CaZnAl (F-43m) by HSE06 => bulk modulus K 42 GPa